First-principles data

Formula & Space group & System & Method & Result \\
\hline
Sr₂GeS₃ & No. 15 & with the lattice vectors of Sr₂SnS₃ & WC & electron band mass 0.59 m0 \\
BTl₃Al₃Sb₇ & No. 160 & - & r²SCAN & ΔHf 0.12 eV/atom \\
intermetallic PdAu₅Cu₄ & No. 65 & - & GGA-PBEsol & ΔHf -0.08 eV/atom \\
SrTl2Se2O8 & R-3m & - & GGA-PBEsol & bulk modulus B0 36 GPa \\